Crystal, Space group, Case, Functional, Result
GeSb4S7, P-3m1, -, HSE06+D3, calculated minimum direct band gap 0.61 eV; volumetric mass density 4.86 g/cm3; decomposition energy (negative if stable) 94 meV per atom
H2NiPbPr, P63/mmc, -, DFT-r2SCAN, compression modulus 86 GPa
LiNbO2, P63/mmc, -, DFT-r2SCAN, calculated Kane energy at the minimum direct band gap 3.03 eV
Ba2CuNi2, R-3m, -, DFT-r2SCAN, V/N 28.6 Å³ per atom
UW4C4, I4/m, (130) surface, DFT-r2SCAN, E_surf 2.30 J/m^2
CdSi7P2, I-4m2, -, r2SCAN+rVV10, volumetric mass density 3.00 g/cm3; decomposition energy (negative if stable) 53 meV per atom; atomisation energy per atom 4.27 eV per atom
K3Ni2O4, Cmcm, -, r2SCAN+U, formation energy -1.33 eV per atom
GaMnSm, Pnma, -, DFT-r2SCAN, modulus of rigidity (G) 48 GPa; Young modulus 116 GPa
Ag2AuNa3S3, Cmcm, -, r2SCANh, formation energy -0.75 eV per atom
CuBe2, Fd-3m, (100) surface, DFT-r2SCAN, E_surf 2.67 J/m^2
Si2TeZn, R3m, -, r2SCAN+rVV10, modulus of rigidity (G) 42 GPa; Young modulus 106 GPa
B2Be2RuY, Pbam, -, DFT-HSE06, calculated energy gap 0.00 eV
Al4GeO8, C2/m, -, DFT-r2SCAN, V/N 9.9 Å³ per atom
ordered Hf2.5Zr0.5N2(1 1 -2) surface, C2/m, -, DFT-r2SCAN, E_surf 1.68 J/m^2
NiGe4As2, Pnma, -, DFT-r2SCAN, volumetric mass density 6.03 g/cm3; decomposition energy (negative if stable) 199 meV per atom; atomisation energy per atom 3.62 eV per atom; DOS at the Fermi level 0.28 per eV per atom
ordered Mg0.5Cd0.5Se2, P21/c, -, "a learned potential, on a structure that the potential relaxed and DFT didn't", "equilibrium volume V_0 from ML force field relaxation only (no DFT relaxation) 22.88 Å³ per atom; formation energy from a machine-learning potential on its own relaxed structure without DFT relaxation -0.762 eV per atom; MLIP energy above competing phases (MLIP-relaxed structure, no DFT relaxation) 15 meV per atom"
AgAl2SbTe2, I-4m2, carriers: holes, "PBEsol, with the gap widened to HSE06's", high-frequency dielectric constant with the band gap corrected to the HSE06 value 8.7; total (electronic + ionic) dielectric constant with the gap shifted to that of HSE06 10.5
Ca2Pd2Sn, C2/c, -, DFT-r2SCAN, compression modulus 66 GPa
ordered Ge0.75Si0.25O2, Immm, -, DFT-r2SCAN, modulus of rigidity (G) 163 GPa; Young modulus 405 GPa
GeS6W2, P-3m1, -, DFT-HSE06, calculated energy gap 0.48 eV
C18La5Sr4(0 1 0) surface, C2/m, -, DFT-r2SCAN, workfunction 2.21 eV
NW7, I4/m, -, DFT-r2SCAN, compression modulus 301 GPa
SrTaN2, R-3m, -, DFT-r2SCAN, volumetric mass density 9.34 g/cm3; decomposition energy (negative if stable) 143 meV per atom; DOS at the Fermi level 0.34 per eV per atom
MoO3, R3c, carriers: holes, "a thermal average over PBEsol's bands (fitted to HSE06's, with spin-orbit coupling)", hole conductivity effective mass (HSE06 bands) 3.709 mₑ